Calculated properties

PBEsol run on Cd5S3Se2 (space group Immm), +2.25% shear strain between [001] and [100] finished: theoretical band gap = 0.00 eV
PBEsol run on tetragonal Cd5TiSc4 (space group No. 123), ε_biax = +1% in the (110) plane finished: magnetization M = 0.07 μB/atom
r2SCAN+D3(BJ) run on trigonal Zr2HfS4Se2 (space group No. 164) finished: onset of the high-absorption region (α ≥ 10/μm) = 1.740 eV, reflectance R at λ = 589 nm = 40.22 %, RI at 589 nm = 3.895, 589 nm extinction coefficient = 1.449, RI at 193 nm = 2.027, 193 nm extinction coefficient = 2.119
TASK run on trigonal Al3Ga5Se5S3 (space group No. 156) finished: hole effective mass m_h* harmonically averaged over directions = 0.914 m0